SbAsS₂I₂ in P2₁/m, no. 11 ((4,4) superlattice) was studied in vdW-DF-cx, where its mean atomic volume equals 27.2 Å³/atom.

Within HSE06@PBE, Ge₄S₂TeSe in Pm, no. 6 ((2,2) superlattice) is found to have a theoretical VBM–CBM gap of 1.19 eV.

A sheet of TiSe2 (two layers, parallel, Se over Se) was studied in LDA (remark: doubtful), where its work function equals 5.61 eV.

Within PET-OMAD-S+D3(BJ) (machine-learned potential), a sheet of PbI₂ (2L, θ = 180°, I aligned over a deeper I atom) is found to have a binding energy per unit area between the two layers of 0.323 J m-2.

Within RPBE+U, GdScO₃ in P3m1, no. 156 ((1,1) superlattice) is found to have a net magnetic moment μ of 1.40 μB/atom.

Within LDA, a sheet of ordered InSe₀.₅S₀.₅ (untwisted bilayer, Se facing a hollow of the other layer) is found to have a theoretical VBM–CBM gap of 1.04 eV.

Within LDA, a sheet of CdF₂ (untwisted bilayer, F over a subsurface F site of the other layer) is found to have a binding energy per unit area between the two layers of 0.299 J m-2.

A sheet of GeC (two layers, turned 180°, C over Ge) was studied in revTPSS, where its E_vac − E_VBM equals 4.90 eV.

Within LDA, MoWAl₂N₄ in P3m1, no. 156 ((1,1) superlattice) is found to have a formation energy of -0.95 eV per atom.

Within HSE06@PBE, a sheet of Bi₂S₃ (bilayer, one layer rotated by 180°, S directly above Bi) is found to have a theoretical E_g (direct) of 1.428 eV.

A sheet of Ge2Sb2S5 (two layers, turned 180°, S over S) was studied in rev-vdW-DF2, where its EA equals 5.07 eV.

Within mBJ, Al₂LaSbO₆ in P4/mmm, no. 123 ((1,1) superlattice) (remark: doubtful) is found to have a harmonic mean of the directional hole effective masses of 0.858 m_0.

CaLaPbSn₅ in Pmm2, no. 25 ((3,3) superlattice) was studied in PBEsol, where its crystallographic density D_x equals 7.625 g/cm^3, its average nearest-neighbor distance equals 3.324 angstrom, its unit cell dimension a equals 4.739 angstrom, its cell length b equals 4.748 angstrom, its unit-cell parameter c equals 28.45 angstrom and its mean separation ⟨d⟩ between calcium and its 12 closest neighbors equals 3.341 angstrom.

Within PBEsol, YScAlN₃ in P2/c, no. 13 ((2,2) superlattice) is found to have a mean separation ⟨d⟩ between scandium and its 6 closest neighbors of 2.240 angstrom and a mean separation ⟨d⟩ between aluminum and its 6 closest neighbors of 2.162 angstrom.

Within r2SCAN, LiSc in P4/mmm (3 + 3 superlattice) is found to have a density of states within about 0.4 eV of the Fermi energy of 1.126 states/eV per atom.

Within r2SCAN, AgNbO₃ in R3̄c, no. 167 is found to have a harmonic mean of the directional hole effective masses of 1.715 m_0.